tetragonal La<sub>2</sub>Ni<sub>2</sub>In [P4/mbm], ε<sub>biax</sub> = +2.4% in the (100) plane by DFT-PBEsol => V/N 22 Å^3/atom
TaSn3Se8 [P-3m1] by OFR2 => density of electronic states g(E) within roughly 0.4 eV on either side of the Fermi level 0.217 states/eV per atom